Calculated properties

Compound  Symmetry  Method  Density of states within about 0.2 eV of the Fermi level [states/eV per atom]  Spin polarisation near the Fermi level [%]  Largest spin moment on one atom [μB]
UNi<sub>2</sub>P<sub>2</sub>  #139  r2SCAN  0.774  39.82  2.088